Computed values

orthorhombic Cu-Ni-Sn compound Cu2NiSn (space group Cmcm), (001) slab, slab thickness = 6.5 Å | r²SCAN | vacuum work function 4.6 eV
tetragonal ordered Hf0.5Zr0.5N (space group P4/mmm), (110) slab, slab thickness = 11.3 Å | GGA-PBEsol | surface energy per unit area 1.6 J m-2
cubic TiBaO3 (space group Pm-3m), neutral missing barium atom, 35-atom host supercell, chemical potentials taken from the elemental phases | GGA-PBEsol | formation energy E_f 9.0 eV
tetragonal europium telluride EuTe (space group I4/mmm), ytterbium incorporated on the europium sublattice, 25% Yb-doped, under -2% (001) epitaxial strain | GGA-PBE (remark: doubtful) | density of states N(E) averaged over approximately EF ± 0.4 eV 0.735 states/eV per atom | spin polarization near EF 81.13 %
Cd2HgZn5S8 (space group Pm) | PET-OMat-S (machine-learned potential) | atomic volume 22 Å³ per atom
Al, (111) slab, slab thickness = 11.5 Å | LDA (remark: doubtful: it includes the strain energy of another functional's geometry) | surface energy per unit area 1.0 J m-2; vs experiment: Al (Fm-3m): mean surface energy 0.98 J/m² (crystal-vapor)
orthorhombic ordered Zr1.5Hf1.5N4 (space group Imm2), neutral missing zirconium atom (6-fold site), 28-atom host supercell, chemical potentials taken from the elemental phases | r²SCAN (remark: doubtful) | formation energy E_f 11.9 eV
tetragonal HfGeSi4N8 (space group I-4), neutral lithium interstitial defect, 28-atom host supercell, chemical potentials taken from the elemental phases | r²SCAN (remark: doubtful: it includes the strain energy of another functional's geometry) | formation energy E_f 2.5 eV
trigonal ordered Mg0.25Hg0.25Zn0.5O (space group P3m1), (11-20) slab, slab thickness = 8.4 Å | r²SCAN | CBM depth below vacuum 4.9 eV
6R-PbI2, two-dimensional crystal, layer count 2 | HSE06@PBE | ionization potential (IP) 6.7 eV
Rb2SnI6 (space group Fm-3m) | PET-OMat-S (machine-learned potential) | GH 3.35 GPa | polycrystalline Young's modulus (Hill) 8.73 GPa | C11 10.16 GPa | C12 6.03 GPa | C44 4.63 GPa | Hill-averaged Poisson ratio 0.303
monoclinic ordered Ga0.6Al0.4As (space group Cm), (010) slab, slab thickness = 6.0 Å | HSE06@PBE | CBM depth below vacuum 4.7 eV
Co3Ni2Si10 (space group C2/m) | MACE-MPA-0 (machine-learned potential) | atomic volume 13 Å³ per atom
trigonal ordered InP0.5Sb0.5 (space group P3m1), (11-20) slab, slab thickness = 8.7 Å | GGA-PBE | CBM depth below vacuum 3.8 eV
alpha-WSi2, (001) slab, slab thickness = 3.9 Å | GGA-PBEsol | density of states N(E) averaged over approximately EF ± 0.2 eV 1.126 states/eV per atom
hexagonal manganese antimonide MnSb (space group P63/mmc), (10-10) slab, slab thickness = 10.3 Å | vdW-DF2 | total magnetic moment per atom 1.6 μB/atom